{"compound": "GeMn6SiTi4", "space_group": "P-3m1, No. 164", "system": "double counting: fixed, bands: pbesol, kelvin: 600", "method": "PBEsol+DMFT at 600 K with a fixed double counting", "magnetic-ion PDOS normalized to the total DOS at the poorer DMFT gap edge (0 when the gap is absent or determined by a wide band) [%]": 0.00}
{"compound": "lammerite (Cu3(AsO4)2)", "space_group": "P21/c", "method": "r2SCAN+U", "calculated bandgap energy [eV]": 2.24}
{"compound": "Li2Mg2NiMnMo2O8", "space_group": "C222", "method": "r2SCAN+U", "highest magnetic moment on any atom [Bohr magnetons]": 4.15, "magnetization [T]": 0.00, "energy of the lowest non-ferromagnetic order relative to the ferromagnetic state [meV per magnetic atom]": -127.7}
{"compound": "C5H4", "space_group": "P1, No. 1", "method": "HSE06", "calculated smallest direct band-gap energy E_g,dir [eV]": 0.99}
{"compound": "Fe8Ge2Si9", "space_group": "P4/mmm, No. 123", "method": "r2SCAN+rVV10, harmonic", "lowest Γ-point optical phonon frequency (r2SCAN, negative if imaginary) [cm⁻¹]": 29, "largest vibrational wavenumber at the Brillouin-zone centre (r2SCAN, LO shift omitted) [cm⁻¹]": 523, "lowest r2SCAN vibrational frequency among modes that double the unit cell (negative for an imaginary mode) [cm⁻¹]": 11, "most negative vibrational frequency with the r2SCAN meta-GGA (0 if all frequencies are real) [cm⁻¹]": 0, "highest lattice vibrational frequency from the r2SCAN meta-GGA [cm⁻¹]": 524, "r²SCAN mean phonon frequency [cm⁻¹]": 296}
{"compound": "CaFeRuO4", "space_group": "Pnma", "method": "r2SCAN+U", "formation energy per atom [eV per atom]": -1.94}
{"compound": "LaN12NaSr4Ti4V2", "space_group": "P4mm, No. 99", "system": "double counting: fixed, bands: pbesol, kelvin: 600", "method": "PBEsol+DMFT at 600 K with a fixed double counting, paramagnetic", "paramagnetic DMFT band gap [eV]": 0.0, "mass enhancement m*/m from DFT+DMFT": 1.28, "DMFT Sommerfeld coefficient C_el/T per formula unit [mJ/(mol K²)]": 21.2, "maximum persistent local magnetic moment along one axis in the paramagnetic state (DMFT) [Bohr magnetons]": 0.34, "maximum instantaneous local moment along a single axis (DMFT) [Bohr magnetons]": 1.68}
{"compound": "Cs2K6P3Rb", "space_group": "P-3m1, No. 164", "method": "LAK", "mean atomic volume [A^3/atom]": 32.5}